Relaxed structures from a DFT study of C at the coincidence interface of Ir(111) with N-terminated TiN(111)

They can include metastable forms and reference structures, such as a clean host or a free molecule. Learned potentials proposed many of the starting structures, and made any amorphous part.

A periodic cell (CIr92N52Ti39), relaxed in r2SCAN with the first 42 atoms held:
184
Lattice="10.8748 0 0 -5.4374 9.4178 0 0.0246 1.0838 21.7513" pbc="T T T"
Ti 7.55 0.943 17.796
Ti -0.409 1.743 17.827
Ti 2.505 2.425 17.762
Ti 5.468 3.04 17.786
Ti 0.479 4.67 17.812
Ti 3.389 5.272 17.8
Ti 1.255 7.512 17.805
Ti 4.16 8.182 17.803
Ti -3.866 8.955 17.81
Ti -0.899 9.644 17.826
Ti 8.428 3.881 17.874
Ti 6.262 5.952 17.871
Ti -1.74 6.808 17.893
N 5.825 1.366 18.747
N 0.884 2.955 18.691
N 3.794 3.553 18.684
N -2.586 10.158 18.69
N 8.801 2.199 18.814
N 6.695 4.219 18.769
N -1.159 5.136 18.775
N 1.765 5.807 18.752
N 4.616 6.474 18.802
N -3.465 7.292 18.777
N -0.461 7.974 18.8
N 5.375 9.483 18.754
N 2.506 8.688 18.97
Ir 9.23 3.09 20.644
Ir 5.172 5.687 20.643
Ir -1.414 7.909 20.645
Ir 1.109 3.146 20.675
Ir 3.842 3.274 20.67
Ir 6.533 3.368 20.664
Ir -0.319 5.431 20.665
Ir 2.393 5.567 20.666
Ir 1.184 7.924 20.712
Ir 3.858 7.929 20.713
Ir 6.763 7.881 20.669
Ir 2.51 10.25 20.707
Ir 5.287 10.157 20.667
Ir -2.848 10.258 20.674
Ir -0.138 10.369 20.663
Ir 7.953 5.562 20.823
Ir -0.236 1.306 1.114
Ir 2.485 1.338 1.102
Ir 7.883 1.315 1.107
Ir 5.178 1.366 1.11
Ir 1.103 3.658 1.111
Ir 3.817 3.701 1.121
Ir 6.517 3.715 1.149
Ir -0.205 6.02 1.125
Ir 2.48 6.023 1.141
Ir 5.21 6.069 1.11
Ir -4.269 8.396 1.113
Ir -1.57 8.411 1.132
Ir 1.12 8.403 1.138
Ir 3.86 8.388 1.135
Ir -1.61 3.639 1.15
Ir -2.911 6.055 1.168
Ir 6.552 0.544 3.323
Ir 9.271 0.536 3.328
Ir 1.114 0.554 3.334
Ir 3.825 0.554 3.345
Ir -0.248 2.895 3.334
Ir 7.908 2.886 3.343
Ir 1.126 5.252 3.336
Ir 2.491 7.606 3.332
Ir 5.207 7.607 3.323
Ir 2.47 2.903 3.357
Ir 5.194 2.894 3.359
Ir -1.597 5.238 3.37
Ir 6.557 5.242 3.352
Ir 3.845 5.259 3.351
Ir -2.964 7.609 3.362
Ir -0.226 7.614 3.353
Ir -1.6 6.816 5.534
Ir 1.13 2.122 5.583
Ir 3.817 2.129 5.588
Ir 6.523 2.111 5.581
Ir 9.271 2.105 5.56
Ir 5.183 4.446 5.585
Ir 7.915 4.447 5.573
Ir -0.22 4.465 5.562
Ir 2.498 4.464 5.584
Ir 1.127 6.824 5.563
Ir 3.842 6.798 5.583
Ir 6.552 6.801 5.562
Ir -2.978 9.181 5.562
Ir -0.267 9.186 5.561
Ir 2.469 9.175 5.561
Ir 5.186 9.168 5.555
Ir -0.237 6.062 7.749
Ir -0.267 1.332 7.777
Ir 2.427 1.34 7.812
Ir 5.103 1.344 7.804
Ir 7.895 1.302 7.776
Ir -1.565 3.645 7.775
Ir 6.547 3.629 7.804
Ir 1.173 3.729 7.802
Ir -2.945 5.993 7.755
Ir 5.206 5.95 7.798
Ir 2.506 6.052 7.8
Ir -4.379 8.357 7.771
Ir -1.655 8.373 7.752
Ir 1.102 8.435 7.769
Ir 3.842 8.39 7.776
Ir 3.825 3.672 8.394
Ir 6.378 0.718 9.949
Ir 8.15 2.693 9.943
Ir -0.016 2.913 9.942
Ir 6.705 5.06 9.93
Ir -1.509 5.207 9.921
Ir 1.168 5.462 9.922
Ir -3.061 7.507 9.924
Ir -0.295 7.697 9.919
Ir 2.486 7.897 9.935
Ir -4.636 9.81 9.945
Ir -1.859 9.886 9.93
Ir 5.082 7.349 9.957
C 3.807 3.656 10.219
N 3.791 3.642 11.453
N 3.023 0.747 11.81
N 5.894 1.433 11.759
N 8.763 2.168 11.77
N 0.823 2.925 11.762
N 6.669 4.424 11.809
N 1.671 5.743 11.814
N 4.651 6.565 11.754
N 2.573 8.687 11.766
N 5.458 9.482 11.759
N -1.279 5.095 11.897
N -3.298 7.296 11.893
N -0.373 7.939 11.894
Ti 1.311 1.219 12.692
Ti 7.111 2.712 12.696
Ti 2.939 6.996 12.698
Ti 4.287 1.874 12.788
Ti -0.857 3.366 12.758
Ti 2.008 4.079 12.792
Ti 5.064 4.965 12.799
Ti 7.94 5.601 12.801
Ti 0.02 6.246 12.797
Ti 5.873 7.796 12.759
Ti -2.022 8.471 12.79
Ti 0.904 9.176 12.754
Ti 3.784 9.923 12.79
N 2.534 2.43 14.043
N 5.453 3.15 14.049
N 3.369 5.313 14.044
N 7.545 0.966 14.076
N -0.412 1.709 14.072
N 8.369 3.868 14.107
N 0.428 4.591 14.089
N 6.279 6.06 14.093
N -1.665 6.773 14.138
N 1.288 7.488 14.099
N 4.202 8.223 14.071
N -3.757 8.962 14.099
N -0.807 9.666 14.08
Ti 3.794 3.633 15.237
Ti 5.882 1.427 15.268
Ti 8.758 2.169 15.296
Ti 0.835 2.902 15.252
Ti 6.691 4.319 15.299
Ti -1.226 5.079 15.316
Ti 1.746 5.812 15.28
Ti 4.613 6.551 15.282
Ti -3.362 7.24 15.317
Ti -0.397 7.981 15.312
Ti 2.539 8.684 15.286
Ti 5.418 9.46 15.281
Ti -2.515 10.169 15.258
N 4.19 1.924 16.435
N 2.119 4.113 16.438
N 1.247 1.216 16.452
N 7.128 2.642 16.493
N -0.833 3.392 16.48
N 5.032 4.824 16.466
N 7.954 5.56 16.52
N 0.025 6.294 16.488
N 2.938 7.016 16.504
N 5.841 7.741 16.489
N -2.092 8.45 16.478
N 0.854 9.172 16.499
N 3.763 9.904 16.5

A slab (CIr93N52Ti39), relaxed in r2SCAN with the first 42 atoms held:
185
Lattice="10.8748 0 0 -5.4374 9.4178 0 0 0 32.82" pbc="T T F"
Ti 7.55 0.943 12.436
Ti 2.505 2.425 12.401
Ti 5.468 3.04 12.425
Ti 3.389 5.272 12.439
Ti 1.255 7.512 12.445
Ti 4.16 8.182 12.442
Ti -3.866 8.955 12.449
Ti 4.538 0.226 12.466
Ti -0.409 1.743 12.467
Ti 8.428 3.881 12.514
Ti 0.479 4.67 12.451
Ti 6.262 5.952 12.511
Ti -1.74 6.808 12.533
N 2.851 0.74 13.329
N 0.884 2.955 13.33
N 3.794 3.553 13.324
N 10.812 0.065 13.394
N 5.825 1.366 13.387
N 6.695 4.219 13.409
N -1.159 5.136 13.415
N 1.765 5.807 13.392
N 4.616 6.474 13.442
N -3.465 7.292 13.416
N -0.461 7.974 13.44
N 8.801 2.199 13.454
N 2.506 8.688 13.609
Ir -0.15 0.739 15.307
Ir 2.589 0.84 15.314
Ir 7.947 0.832 15.347
Ir 5.299 0.951 15.302
Ir -1.645 3.09 15.284
Ir 1.109 3.146 15.314
Ir 3.842 3.274 15.309
Ir 6.533 3.368 15.304
Ir -0.319 5.431 15.304
Ir 2.393 5.567 15.305
Ir 5.172 5.687 15.282
Ir -4.112 7.881 15.308
Ir -1.414 7.909 15.284
Ir 1.184 7.924 15.351
Ir 3.858 7.929 15.352
Ir -2.922 5.562 15.462
C 1.242 7.473 6.219
N 1.577 6.136 6.41
N -0.081 7.857 6.405
N 2.232 8.426 6.389
N 10.848 0.001 6.482
N 2.946 0.692 6.471
N 5.839 1.466 6.539
N 8.768 2.119 6.486
N 0.849 2.932 6.473
N 3.718 3.666 6.472
N 6.694 4.348 6.484
N 4.634 6.53 6.543
N -3.286 7.261 6.489
N -1.269 5.049 6.552
Ti 1.26 1.214 7.22
Ti 4.135 1.973 7.24
Ti 2.069 4.143 7.227
Ti -2.052 8.454 7.25
Ti 9.211 0.479 7.285
Ti 7.11 2.684 7.271
Ti -0.854 3.321 7.257
Ti 5.038 4.817 7.265
Ti -2.957 5.548 7.283
Ti 5.924 7.758 7.262
Ti -0.15 6.133 7.531
Ti 3.126 6.961 7.505
Ti 0.792 9.362 7.509
N 4.588 0.22 8.73
N 7.536 0.946 8.739
N -0.432 1.686 8.697
N 2.509 2.418 8.699
N 0.424 4.587 8.744
N 3.33 5.314 8.727
N 4.176 8.223 8.738
N -3.757 8.922 8.716
N 5.431 3.164 8.759
N 8.35 3.844 8.781
N 6.306 6.029 8.78
N -1.67 6.77 8.758
N 1.249 7.487 8.9
Ti 2.942 0.74 9.854
Ti 5.846 1.425 9.944
Ti 8.717 2.14 9.915
Ti 0.775 2.903 9.862
Ti 3.775 3.661 9.867
Ti 6.692 4.332 9.925
Ti -3.318 7.223 9.921
Ti 5.421 9.396 9.895
Ti -1.268 5.056 9.971
Ti 1.704 5.829 9.965
Ti 4.631 6.542 9.953
Ti -0.386 7.946 9.99
Ti 2.494 8.675 9.976
N 9.202 0.48 11.13
N 1.239 1.212 11.061
N 4.162 1.922 11.077
N 7.119 2.646 11.134
N -0.837 3.368 11.12
N 2.097 4.101 11.07
N 5.032 4.814 11.115
N 0.003 6.277 11.149
N 5.851 7.742 11.13
N -2.105 8.453 11.11
N -2.937 5.548 11.168
N 2.945 7 11.156
N 0.835 9.181 11.161
Ir 1.195 0.067 17.503
Ir 3.901 0.079 17.518
Ir 6.591 0.082 17.527
Ir 9.326 0.064 17.527
Ir -0.204 2.393 17.506
Ir 2.516 2.42 17.494
Ir 7.92 2.41 17.497
Ir 5.213 2.455 17.503
Ir -1.57 4.728 17.541
Ir 1.135 4.746 17.504
Ir 3.848 4.79 17.509
Ir 6.552 4.805 17.536
Ir -2.876 7.149 17.546
Ir -0.175 7.114 17.514
Ir 2.507 7.117 17.531
Ir 5.238 7.162 17.499
Ir 1.156 1.636 19.725
Ir 3.873 1.645 19.742
Ir 6.592 1.645 19.716
Ir 9.309 1.632 19.723
Ir -0.21 3.986 19.728
Ir 2.51 3.987 19.735
Ir 5.235 3.996 19.745
Ir 7.948 3.988 19.731
Ir -1.568 6.343 19.748
Ir 1.158 6.338 19.734
Ir 6.588 6.344 19.731
Ir 3.872 6.35 19.734
Ir -2.92 8.693 19.741
Ir -0.189 8.707 19.742
Ir 2.519 8.698 19.721
Ir 5.239 8.699 19.714
Ir -4.278 7.92 21.948
Ir -0.209 0.852 21.95
Ir 2.512 0.86 21.963
Ir 5.243 0.851 21.958
Ir 7.955 0.851 21.954
Ir -1.569 3.202 21.957
Ir 1.163 3.204 21.955
Ir 3.874 3.199 21.972
Ir 6.58 3.211 21.953
Ir -0.2 5.548 21.962
Ir -2.922 5.559 21.961
Ir 2.514 5.568 21.967
Ir 5.236 5.562 21.971
Ir -1.564 7.91 21.976
Ir 1.165 7.919 21.963
Ir 3.878 7.907 21.953
Ir 1.133 0.064 24.147
Ir 3.891 0.068 24.145
Ir 1.174 4.783 24.147
Ir -2.926 7.13 24.139
Ir -0.192 7.14 24.143
Ir 6.608 0.076 24.16
Ir 9.312 0.072 24.175
Ir -0.237 2.403 24.189
Ir 2.531 2.43 24.16
Ir 7.952 2.419 24.179
Ir 5.228 2.465 24.198
Ir -1.579 4.757 24.152
Ir 3.879 4.78 24.199
Ir 6.541 4.772 24.197
Ir 2.55 7.106 24.193
Ir 5.206 7.092 24.191
Ir 1.175 1.6 26.299
Ir 3.845 1.604 26.306
Ir 6.618 1.667 26.286
Ir 2.385 3.916 26.294
Ir -0.227 4.027 26.299
Ir 7.923 3.958 26.289
Ir -1.55 6.344 26.325
Ir 1.113 6.336 26.303
Ir 6.707 6.415 26.292
Ir -2.915 8.71 26.327
Ir -0.168 8.718 26.328
Ir 2.555 8.705 26.285
Ir 5.191 8.693 26.289

A slab (CIr92N52Ti39), relaxed in r2SCAN with the first 42 atoms held:
184
Lattice="10.8748 0 0 -5.4374 9.4178 0 0 0 32.82" pbc="T T F"
Ti 7.55 0.943 12.436
Ti 2.505 2.425 12.401
Ti 5.468 3.04 12.425
Ti 3.389 5.272 12.439
Ti 1.255 7.512 12.445
Ti 4.16 8.182 12.442
Ti -3.866 8.955 12.449
Ti 4.538 0.226 12.466
Ti -0.409 1.743 12.467
Ti 8.428 3.881 12.514
Ti 0.479 4.67 12.451
Ti 6.262 5.952 12.511
Ti -1.74 6.808 12.533
N 2.851 0.74 13.329
N 0.884 2.955 13.33
N 3.794 3.553 13.324
N 10.812 0.065 13.394
N 5.825 1.366 13.387
N 6.695 4.219 13.409
N -1.159 5.136 13.415
N 1.765 5.807 13.392
N 4.616 6.474 13.442
N -3.465 7.292 13.416
N -0.461 7.974 13.44
N 8.801 2.199 13.454
N 2.506 8.688 13.609
Ir -0.15 0.739 15.307
Ir 2.589 0.84 15.314
Ir 7.947 0.832 15.347
Ir 5.299 0.951 15.302
Ir -1.645 3.09 15.284
Ir 1.109 3.146 15.314
Ir 3.842 3.274 15.309
Ir 6.533 3.368 15.304
Ir -0.319 5.431 15.304
Ir 2.393 5.567 15.305
Ir 5.172 5.687 15.282
Ir -4.112 7.881 15.308
Ir -1.414 7.909 15.284
Ir 1.184 7.924 15.351
Ir 3.858 7.929 15.352
Ir -2.922 5.562 15.462
N 2.924 0.715 6.503
N 5.857 1.442 6.509
N 8.78 2.174 6.516
N 0.831 2.898 6.504
N 3.767 3.619 6.5
N 6.696 4.344 6.516
N -1.259 5.071 6.519
N 1.671 5.795 6.51
N 4.605 6.518 6.514
N -3.348 7.238 6.519
N -0.422 7.961 6.517
N 2.508 8.69 6.512
N 5.434 9.413 6.511
Ti 1.253 1.207 7.238
Ti 4.179 1.926 7.234
Ti 2.092 4.101 7.236
Ti 5.02 4.828 7.249
Ti 2.931 7 7.25
Ti 9.197 0.483 7.252
Ti 7.103 2.654 7.256
Ti -0.842 3.379 7.256
Ti -2.929 5.551 7.268
Ti 0 6.269 7.261
Ti 5.859 7.729 7.258
Ti -2.092 8.445 7.256
Ti 0.834 9.168 7.251
N 4.594 0.233 8.787
N 7.529 0.961 8.792
N -0.42 1.693 8.786
N 2.507 2.411 8.777
N 5.444 3.137 8.788
N 8.366 3.868 8.808
N 0.41 4.591 8.793
N 3.35 5.306 8.782
N 6.28 6.03 8.807
N -1.682 6.755 8.812
N 1.251 7.483 8.794
N 4.181 8.206 8.792
N -3.767 8.923 8.794
Ti 10.838 0.026 9.909
Ti 2.919 0.705 9.873
Ti 5.848 1.398 9.902
Ti 8.75 2.167 9.926
Ti 0.819 2.911 9.877
Ti 3.782 3.62 9.864
Ti 6.695 4.333 9.918
Ti -1.253 5.077 9.928
Ti 1.711 5.804 9.905
Ti 4.616 6.544 9.921
Ti -3.357 7.244 9.926
Ti -0.402 7.938 9.932
Ti 2.51 8.686 9.914
N 9.194 0.479 11.139
N 1.239 1.211 11.084
N 4.182 1.914 11.077
N 7.115 2.635 11.124
N -0.84 3.384 11.118
N 2.101 4.109 11.08
N 5.026 4.821 11.108
N 0.012 6.287 11.13
N 2.932 7.006 11.136
N 5.836 7.729 11.126
N -2.102 8.445 11.119
N 0.84 9.166 11.138
N -2.93 5.551 11.16
Ir 1.193 0.068 17.503
Ir 3.899 0.079 17.52
Ir 6.59 0.083 17.528
Ir 9.326 0.064 17.526
Ir -0.205 2.395 17.504
Ir 2.516 2.421 17.492
Ir 7.918 2.411 17.499
Ir 5.213 2.456 17.5
Ir -1.571 4.731 17.537
Ir 1.137 4.745 17.502
Ir 3.849 4.791 17.508
Ir 6.552 4.808 17.542
Ir -0.176 7.115 17.517
Ir 2.507 7.117 17.529
Ir 5.238 7.163 17.502
Ir -2.878 7.148 17.559
Ir 1.154 1.641 19.723
Ir 3.872 1.645 19.741
Ir 6.593 1.646 19.713
Ir 9.309 1.634 19.72
Ir -0.209 3.986 19.724
Ir 2.51 3.99 19.741
Ir 5.236 3.997 19.744
Ir 7.949 3.989 19.731
Ir 1.157 6.339 19.726
Ir 6.587 6.347 19.745
Ir 3.872 6.351 19.734
Ir -2.925 8.701 19.747
Ir -0.191 8.705 19.738
Ir 2.518 8.697 19.72
Ir 5.236 8.699 19.716
Ir -1.562 6.339 19.758
Ir 5.232 0.842 21.949
Ir 7.957 0.847 21.949
Ir -0.21 0.852 21.944
Ir -1.565 3.202 21.948
Ir 3.87 3.2 21.94
Ir 2.518 0.851 21.953
Ir 1.168 3.209 21.962
Ir 6.577 3.21 21.959
Ir -2.92 5.562 21.964
Ir -0.202 5.557 21.951
Ir 2.514 5.558 21.97
Ir 5.236 5.558 21.975
Ir -4.284 7.924 21.959
Ir -1.562 7.913 21.993
Ir 1.164 7.916 21.959
Ir 3.876 7.901 21.956
Ir -1.564 4.762 24.145
Ir -0.194 7.13 24.143
Ir 1.144 0.093 24.158
Ir 3.873 0.06 24.154
Ir 6.603 0.086 24.154
Ir 9.313 0.06 24.162
Ir -0.227 2.422 24.181
Ir 2.467 2.447 24.183
Ir 5.28 2.444 24.171
Ir 7.971 2.42 24.176
Ir 1.168 4.792 24.183
Ir 6.582 4.79 24.187
Ir -2.934 7.133 24.15
Ir 2.544 7.087 24.201
Ir 5.207 7.091 24.203
Ir 3.876 4.801 24.263
C 3.876 3.271 25.462
Ir 1.032 1.643 26.308
Ir 6.717 1.642 26.304
Ir 7.951 3.945 26.288
Ir -0.206 3.953 26.289
Ir -1.563 6.334 26.327
Ir 1.049 6.39 26.294
Ir 6.7 6.392 26.295
Ir -2.954 8.725 26.327
Ir -0.164 8.726 26.326
Ir 2.563 8.709 26.29
Ir 5.184 8.711 26.291
Ir 3.878 1.536 26.367

A slab (CIr92N52Ti39), relaxed in r2SCAN with the first 42 atoms held:
184
Lattice="10.8748 0 0 -5.4374 9.4178 0 0 0 32.82" pbc="T T F"
Ti 7.55 0.943 12.436
Ti 2.505 2.425 12.401
Ti 5.468 3.04 12.425
Ti 3.389 5.272 12.439
Ti 1.255 7.512 12.445
Ti 4.16 8.182 12.442
Ti -3.866 8.955 12.449
Ti 4.538 0.226 12.466
Ti -0.409 1.743 12.467
Ti 8.428 3.881 12.514
Ti 0.479 4.67 12.451
Ti 6.262 5.952 12.511
Ti -1.74 6.808 12.533
N 2.851 0.74 13.329
N 0.884 2.955 13.33
N 3.794 3.553 13.324
N 10.812 0.065 13.394
N 5.825 1.366 13.387
N 6.695 4.219 13.409
N -1.159 5.136 13.415
N 1.765 5.807 13.392
N 4.616 6.474 13.442
N -3.465 7.292 13.416
N -0.461 7.974 13.44
N 8.801 2.199 13.454
N 2.506 8.688 13.609
Ir -0.15 0.739 15.307
Ir 2.589 0.84 15.314
Ir 7.947 0.832 15.347
Ir 5.299 0.951 15.302
Ir -1.645 3.09 15.284
Ir 1.109 3.146 15.314
Ir 3.842 3.274 15.309
Ir 6.533 3.368 15.304
Ir -0.319 5.431 15.304
Ir 2.393 5.567 15.305
Ir 5.172 5.687 15.282
Ir -4.112 7.881 15.308
Ir -1.414 7.909 15.284
Ir 1.184 7.924 15.351
Ir 3.858 7.929 15.352
Ir -2.922 5.562 15.462
C 4.427 0.931 5.942
N 3.226 0.718 6.173
N 5.591 1.3 6.176
N 0.024 0.015 6.499
N 8.733 2.157 6.49
N 0.839 2.867 6.488
N 6.694 4.309 6.499
N -1.259 5.044 6.487
N 1.685 5.783 6.485
N 4.624 6.527 6.493
N -3.316 7.243 6.523
N 2.484 8.679 6.513
N 3.776 3.614 6.585
N -0.413 7.92 6.556
Ti -0.859 3.356 7.245
Ti 9.189 0.469 7.254
Ti 1.173 1.238 7.32
Ti 7.148 2.708 7.327
Ti 2.069 4.116 7.258
Ti 5.038 4.871 7.278
Ti -2.913 5.521 7.265
Ti 0.013 6.211 7.278
Ti 2.95 6.973 7.257
Ti 5.878 7.737 7.267
Ti -2.055 8.291 7.413
Ti 0.881 9.014 7.405
Ti 4.136 2.138 7.655
N 7.498 0.952 8.731
N -0.403 1.676 8.707
N 8.35 3.839 8.718
N 1.257 7.477 8.748
N -3.735 8.937 8.735
N 4.592 0.24 8.767
N 2.489 2.409 8.752
N 5.463 3.133 8.762
N 0.418 4.587 8.757
N 3.35 5.33 8.773
N 6.27 6.022 8.779
N -1.686 6.74 8.759
N 4.189 8.207 8.764
Ti 10.848 0.002 9.915
Ti 2.922 0.658 9.926
Ti 5.866 1.361 9.946
Ti 8.787 2.136 9.922
Ti 0.867 2.918 9.879
Ti 3.769 3.641 9.936
Ti 6.659 4.289 9.915
Ti -1.275 5.068 9.92
Ti 1.701 5.838 9.908
Ti 4.605 6.545 9.923
Ti 2.531 8.69 9.936
Ti -3.388 7.212 9.954
Ti -0.414 7.956 9.978
N 9.203 0.477 11.139
N 1.237 1.21 11.081
N 4.18 1.912 11.092
N 7.124 2.626 11.116
N -0.851 3.377 11.1
N 2.087 4.117 11.097
N 5.033 4.835 11.127
N 0.006 6.272 11.126
N 2.932 7.005 11.14
N 5.835 7.724 11.127
N -2.108 8.432 11.128
N -2.924 5.544 11.152
N 0.845 9.155 11.152
Ir 1.195 0.067 17.503
Ir 3.901 0.076 17.518
Ir 6.591 0.082 17.527
Ir 9.327 0.063 17.525
Ir -0.203 2.393 17.503
Ir 2.518 2.42 17.493
Ir 7.919 2.41 17.497
Ir 5.214 2.456 17.501
Ir -1.57 4.726 17.541
Ir 1.134 4.745 17.5
Ir 3.851 4.792 17.506
Ir 6.556 4.809 17.542
Ir -0.177 7.114 17.513
Ir 2.506 7.117 17.53
Ir 5.241 7.163 17.501
Ir -2.872 7.149 17.555
Ir 1.159 1.641 19.723
Ir 6.592 1.646 19.713
Ir 9.31 1.633 19.72
Ir 3.874 1.65 19.738
Ir -0.205 3.985 19.726
Ir 2.513 3.989 19.735
Ir 5.236 3.997 19.739
Ir 7.95 3.987 19.732
Ir 1.163 6.337 19.731
Ir 6.586 6.342 19.749
Ir 3.873 6.352 19.729
Ir -2.921 8.701 19.748
Ir -0.191 8.706 19.739
Ir 2.52 8.699 19.719
Ir 5.239 8.701 19.714
Ir -1.56 6.338 19.758
Ir -0.206 0.857 21.946
Ir 5.239 0.849 21.951
Ir 2.515 0.857 21.956
Ir 7.956 0.853 21.95
Ir -1.564 3.203 21.953
Ir 1.167 3.207 21.955
Ir 3.872 3.196 21.966
Ir 6.583 3.209 21.954
Ir -2.917 5.557 21.969
Ir -0.2 5.551 21.957
Ir 2.51 5.567 21.961
Ir 5.244 5.568 21.968
Ir -4.277 7.925 21.955
Ir -1.56 7.913 21.993
Ir 1.161 7.918 21.956
Ir 3.878 7.911 21.953
Ir 1.142 0.083 24.147
Ir 3.876 0.078 24.141
Ir 6.61 0.078 24.144
Ir 3.879 4.779 24.134
Ir -2.93 7.128 24.144
Ir -0.192 7.123 24.138
Ir 9.316 0.071 24.167
Ir -0.202 2.423 24.175
Ir 7.953 2.421 24.172
Ir 2.538 2.475 24.209
Ir 5.213 2.47 24.194
Ir -1.562 4.755 24.153
Ir 1.211 4.77 24.195
Ir 6.543 4.771 24.199
Ir 2.549 7.092 24.19
Ir 5.207 7.095 24.192
Ir 3.879 1.518 26.295
Ir 1.136 1.671 26.283
Ir 6.624 1.669 26.278
Ir -0.184 3.958 26.28
Ir 7.935 3.952 26.279
Ir -1.559 6.325 26.321
Ir 1.056 6.408 26.292
Ir 6.701 6.411 26.293
Ir -2.938 8.713 26.323
Ir -0.176 8.714 26.321
Ir 2.56 8.71 26.277
Ir 5.192 8.708 26.278

A slab (CIr93N52Ti39), relaxed in r2SCAN with the first 42 atoms held:
185
Lattice="10.8748 0 0 -5.4374 9.4178 0 0 0 32.82" pbc="T T F"
Ti 7.55 0.943 12.436
Ti 2.505 2.425 12.401
Ti 5.468 3.04 12.425
Ti 3.389 5.272 12.439
Ti 1.255 7.512 12.445
Ti 4.16 8.182 12.442
Ti -3.866 8.955 12.449
Ti 4.538 0.226 12.466
Ti -0.409 1.743 12.467
Ti 8.428 3.881 12.514
Ti 0.479 4.67 12.451
Ti 6.262 5.952 12.511
Ti -1.74 6.808 12.533
N 2.851 0.74 13.329
N 0.884 2.955 13.33
N 3.794 3.553 13.324
N 10.812 0.065 13.394
N 5.825 1.366 13.387
N 6.695 4.219 13.409
N -1.159 5.136 13.415
N 1.765 5.807 13.392
N 4.616 6.474 13.442
N -3.465 7.292 13.416
N -0.461 7.974 13.44
N 8.801 2.199 13.454
N 2.506 8.688 13.609
Ir -0.15 0.739 15.307
Ir 2.589 0.84 15.314
Ir 7.947 0.832 15.347
Ir 5.299 0.951 15.302
Ir -1.645 3.09 15.284
Ir 1.109 3.146 15.314
Ir 3.842 3.274 15.309
Ir 6.533 3.368 15.304
Ir -0.319 5.431 15.304
Ir 2.393 5.567 15.305
Ir 5.172 5.687 15.282
Ir -4.112 7.881 15.308
Ir -1.414 7.909 15.284
Ir 1.184 7.924 15.351
Ir 3.858 7.929 15.352
Ir -2.922 5.562 15.462
C -3.324 7.265 5.071
N -3.35 7.231 6.266
N 2.942 0.697 6.527
N 5.859 1.444 6.493
N 8.784 2.171 6.5
N 0.843 2.884 6.498
N 3.776 3.631 6.495
N 6.717 4.356 6.536
N -1.278 5.065 6.539
N 1.659 5.792 6.502
N 4.613 6.537 6.532
N -0.44 7.969 6.535
N 2.508 8.688 6.493
N 5.437 9.39 6.53
Ti 4.196 1.949 7.243
Ti 2.095 4.1 7.236
Ti 9.18 0.489 7.256
Ti 1.263 1.203 7.257
Ti 7.106 2.635 7.261
Ti -0.825 3.352 7.262
Ti 5.023 4.836 7.267
Ti -0.002 6.263 7.277
Ti 2.905 6.998 7.255
Ti 0.852 9.177 7.254
Ti -2.889 5.402 7.424
Ti 5.712 7.774 7.414
Ti -1.978 8.545 7.413
N 4.596 0.225 8.744
N 4.187 8.207 8.747
N 7.531 0.961 8.764
N -0.416 1.7 8.774
N 2.506 2.409 8.769
N 5.437 3.134 8.775
N 8.363 3.871 8.765
N 0.413 4.596 8.785
N 3.353 5.306 8.772
N 6.294 6.045 8.778
N -1.703 6.761 8.78
N 1.258 7.476 8.78
N -3.761 8.902 8.764
Ti 10.847 0.043 9.934
Ti 2.889 0.718 9.918
Ti 5.835 1.377 9.899
Ti 8.744 2.193 9.923
Ti 0.816 2.922 9.879
Ti 3.777 3.612 9.865
Ti 1.719 5.802 9.9
Ti -3.359 7.242 9.921
Ti 2.54 8.684 9.912
Ti 6.676 4.326 9.952
Ti -1.233 5.101 9.969
Ti 4.619 6.516 9.959
Ti -0.388 7.93 9.954
N 9.188 0.48 11.137
N 1.24 1.219 11.092
N 4.185 1.913 11.078
N 7.118 2.629 11.122
N -0.841 3.382 11.118
N 2.102 4.11 11.081
N 5.022 4.816 11.115
N 0.021 6.29 11.139
N 2.931 7.009 11.137
N 5.834 7.732 11.129
N -2.099 8.447 11.12
N 0.844 9.169 11.136
N -2.929 5.549 11.162
Ir 1.196 0.067 17.503
Ir 3.901 0.079 17.518
Ir 6.59 0.083 17.528
Ir 9.326 0.065 17.527
Ir -0.204 2.394 17.505
Ir 2.516 2.421 17.496
Ir 7.919 2.41 17.497
Ir 5.213 2.456 17.502
Ir -1.57 4.728 17.542
Ir 1.135 4.745 17.504
Ir 3.849 4.79 17.51
Ir 6.552 4.806 17.538
Ir -2.876 7.148 17.547
Ir -0.175 7.114 17.514
Ir 2.506 7.118 17.531
Ir 5.238 7.163 17.499
Ir 1.156 1.637 19.725
Ir 3.873 1.646 19.743
Ir 6.591 1.645 19.716
Ir 9.309 1.633 19.722
Ir -0.21 3.987 19.728
Ir 2.51 3.987 19.735
Ir 5.235 3.997 19.744
Ir 7.948 3.989 19.732
Ir -1.568 6.343 19.748
Ir 1.158 6.338 19.734
Ir 6.588 6.345 19.732
Ir 3.871 6.351 19.733
Ir -2.92 8.693 19.741
Ir -0.189 8.707 19.741
Ir 2.519 8.698 19.722
Ir 5.239 8.7 19.714
Ir -4.278 7.921 21.948
Ir -0.21 0.852 21.95
Ir 2.512 0.86 21.963
Ir 5.243 0.852 21.959
Ir 7.955 0.852 21.954
Ir -1.57 3.202 21.956
Ir 1.163 3.205 21.955
Ir 3.874 3.2 21.972
Ir 6.58 3.211 21.953
Ir -0.2 5.549 21.962
Ir -2.922 5.56 21.962
Ir 2.514 5.568 21.967
Ir 5.235 5.563 21.971
Ir -1.564 7.911 21.977
Ir 1.165 7.92 21.963
Ir 3.878 7.908 21.953
Ir 1.132 0.065 24.147
Ir 3.891 0.069 24.145
Ir 1.174 4.784 24.148
Ir -2.927 7.13 24.139
Ir -0.192 7.14 24.143
Ir 6.607 0.077 24.161
Ir 9.312 0.072 24.176
Ir -0.238 2.404 24.188
Ir 2.531 2.43 24.16
Ir 7.952 2.42 24.18
Ir 5.228 2.465 24.198
Ir -1.58 4.757 24.152
Ir 3.879 4.78 24.199
Ir 6.541 4.772 24.197
Ir 2.55 7.107 24.193
Ir 5.206 7.092 24.191
Ir 1.173 1.6 26.299
Ir 3.845 1.604 26.306
Ir 6.617 1.667 26.287
Ir 2.385 3.916 26.294
Ir -0.228 4.027 26.299
Ir 7.922 3.958 26.29
Ir -1.55 6.345 26.325
Ir 1.112 6.336 26.303
Ir 6.706 6.415 26.293
Ir -2.916 8.71 26.328
Ir -0.168 8.719 26.328
Ir 2.554 8.705 26.286
Ir 5.191 8.693 26.289
